CH2C(C)O/RuAl(110) with mixed Al/Ru termination by rev-vdW-DF2 → shortest C–Ru bond length between adsorbate and surface 1.90 angstrom, shortest C–Al bond length between adsorbate and surface 2.25 angstrom, shortest O–Al bond length between adsorbate and surface 1.86 angstrom, longest carbon-carbon bond length in the adsorbate 1.45 angstrom, r(C–H) within the adsorbate 1.09 angstrom, r(C–O) within the adsorbate 1.35 angstrom
chd adsorbed on Ru(0001) precovered with 1.9 chd per nm², 1.59 nm² cell, chd: 1,3-cyclohexadiene by rev-vdW-DF2 → shortest C–Ru bond length between adsorbate and surface 2.17 angstrom, shortest H–Ru bond length between adsorbate and surface 1.92 angstrom, longest carbon-carbon bond length in the adsorbate 1.53 angstrom, r(C–H) within the adsorbate 1.15 angstrom